Computed values

Calculations on CCrGeV in P3̄m1 (face: (0 0 1)) with DFT (PBEsol) yield a mean surface energy of the equilibrium shape of 2.05 J/m², a share of the equilibrium shape on its main form of face of 36 %, a flatness of the equilibrium shape of 1, an elongation of the equilibrium shape of 1.23, a sphericity of the equilibrium shape of 0.94 and a formation energy of a 5 nm particle of -0.180 eV per atom.